Compound  Space group  Functional  Result
ScZrN2  P4/mmm  r2SCAN  r2SCAN pairing gap variation over the Fermi surface, with spin-orbit correction if any 158 %; clean-limit λL (r2SCAN, SOC-corrected where applicable) 35 nm; coherence length ξ of the defect-free superconductor from r2SCAN, with any correction for spin-orbit interaction 939 nm; product λ⟨ω²⟩ of EPC constant and mean square phonon frequency in r2SCAN, with any SOC correction 947 meV²; logarithmically averaged phonon energy ħω_log 40.8 meV
rock-salt LaO  -  r2SCAN  r2SCAN pairing gap variation over the Fermi surface, with spin-orbit correction if any 22 %; clean-limit λL (r2SCAN, SOC-corrected where applicable) 43 nm; clean-limit coherence length 35 nm; product λ⟨ω²⟩ of EPC constant and mean square phonon frequency in r2SCAN, with any SOC correction 444 meV²; Allen-Dynes logarithmic average frequency ωln (r2SCAN, any SOC correction included) 15.1 meV
In3S4  C2/m  r2SCAN  r2SCAN pairing gap variation over the Fermi surface, with spin-orbit correction if any 29 %; clean-limit λL (r2SCAN, SOC-corrected where applicable) 75 nm; coherence length ξ of the defect-free superconductor from r2SCAN, with any correction for spin-orbit interaction 213 nm; product λ⟨ω²⟩ of EPC constant and mean square phonon frequency in r2SCAN, with any SOC correction 210 meV²; Allen-Dynes logarithmic average frequency ωln (r2SCAN, any SOC correction included) 14.7 meV
Zr3SiC2  P63/mmc  r2SCAN  r2SCAN pairing gap variation over the Fermi surface, with spin-orbit correction if any 103 %; λL (clean limit) 54 nm; coherence length ξ of the defect-free superconductor from r2SCAN, with any correction for spin-orbit interaction 308 nm; product λ⟨ω²⟩ of EPC constant and mean square phonon frequency in r2SCAN, with any SOC correction 488 meV²; Allen-Dynes logarithmic average frequency ωln (r2SCAN, any SOC correction included) 15.1 meV
BaNi2P2  I4/mmm  r2SCAN  r2SCAN pairing gap variation over the Fermi surface, with spin-orbit correction if any 50 %; clean-limit λL (r2SCAN, SOC-corrected where applicable) 51 nm; coherence length ξ of the defect-free superconductor from r2SCAN, with any correction for spin-orbit interaction 124 nm; product λ⟨ω²⟩ of EPC constant and mean square phonon frequency in r2SCAN, with any SOC correction 283 meV²; logarithmically averaged phonon energy ħω_log 15.3 meV
ScTi2N2  Immm  r2SCAN  r2SCAN pairing gap variation over the Fermi surface, with spin-orbit correction if any 109 %; λL (clean limit) 61 nm; coherence length ξ of the defect-free superconductor from r2SCAN, with any correction for spin-orbit interaction 86 nm; product λ⟨ω²⟩ of EPC constant and mean square phonon frequency in r2SCAN, with any SOC correction 1069 meV²; Allen-Dynes logarithmic average frequency ωln (r2SCAN, any SOC correction included) 38.4 meV
Nb8In  I4/mmm  r2SCAN  r2SCAN pairing gap variation over the Fermi surface, with spin-orbit correction if any 30 %; clean-limit λL (r2SCAN, SOC-corrected where applicable) 62 nm; coherence length ξ of the defect-free superconductor from r2SCAN, with any correction for spin-orbit interaction 26 nm; product λ⟨ω²⟩ of EPC constant and mean square phonon frequency in r2SCAN, with any SOC correction 273 meV²; Allen-Dynes logarithmic average frequency ωln (r2SCAN, any SOC correction included) 13.5 meV; Bc(0 K) 150 mT
Zr3ZnN  Cmcm  r2SCAN  r2SCAN pairing gap variation over the Fermi surface, with spin-orbit correction if any 62 %; clean-limit λL (r2SCAN, SOC-corrected where applicable) 74 nm; coherence length ξ of the defect-free superconductor from r2SCAN, with any correction for spin-orbit interaction 190 nm; product λ⟨ω²⟩ of EPC constant and mean square phonon frequency in r2SCAN, with any SOC correction 254 meV²; logarithmically averaged phonon energy ħω_log 16.9 meV
VMoB2  Amm2  r2SCAN  r2SCAN pairing gap variation over the Fermi surface, with spin-orbit correction if any 42 %; λL (clean limit) 42 nm; coherence length ξ of the defect-free superconductor from r2SCAN, with any correction for spin-orbit interaction 388 nm; product λ⟨ω²⟩ of EPC constant and mean square phonon frequency in r2SCAN, with any SOC correction 875 meV²; Allen-Dynes logarithmic average frequency ωln (r2SCAN, any SOC correction included) 36.3 meV